formula  space group  functional  result
TaSn3S5Te2Se  Pm  rVV10  N(E) within ~0.4 eV of EF 0.289 states/eV per atom; isotropic shear modulus μ (Hill approximation) 13.75 GPa; modulus of elasticity (Hill average) 35.67 GPa; ω_max(Γ) of the simulation cell 353.4 cm-1; enthalpy of mixing ΔH_mix from the Pm end members TaSn₃S₅Se₃ and TaSn₃S₅Te₃ 4.218 meV per atom; ν_VRH 0.297
Zr₄SeS  C2/m  HSE06  N(E) within ~0.4 eV of EF 0.392 states/eV per atom; enthalpy of mixing ΔH_mix from the P63/mmc end members Zr₂S and Zr₂Se 10.62 meV per atom